DFT results

Within r2SCAN meta-GGA, a Zn atom (with a share of the trapped electrons; neighbours O at 2.02, 2.06 and 2.09 Å; nearest metal Ga at 2.52 Å; 1.53 Å from the defect) at an O vacancy (charge 0; the missing O was bonded to 2 Ga and 1 Zn; nearest metals Zn at 1.5 Å, Ga at 1.6 Å, Ga at 2.5 Å, Zn at 3.0 Å and Ga at 3.3 Å) in amorphous oxide of Ga and Zn in the atomic ratio 1:1 (remark: not checked against measurements; a learned potential made the glass; with the core hole its sign may differ) is found to have an initial-state ΔBE(Zn 1s) vs. the Zn mean in the defect-free film of 0.79 eV and an initial-state contribution to the Zn 1s binding energy shift, referenced to the same atom with no defect present of 0.42 eV. A Zn atom (bonded to 4 O; to 3 O without the defect; 3.34 Å from the defect) at interstitial H (charge +1; as a hydroxyl; nearest metals Zn at 2.4 Å, Zn at 2.4 Å, Zn at 2.5 Å, Zn at 2.5 Å and Zn at 2.7 Å) in amorphous oxide of Ga and Zn in the atomic ratio 1:5 was studied in r2SCAN meta-GGA (remark: not checked against measurements; a learned potential made the glass; without the cell's charged background, about 0.2 eV higher per unit of positive charge; with the core hole its sign may differ), where its initial-state ΔBE(Zn 1s) vs. the Zn mean in the defect-free film equals 0.55 eV and its initial-state contribution to the Zn 1s binding energy shift, referenced to the same atom with no defect present equals -0.13 eV.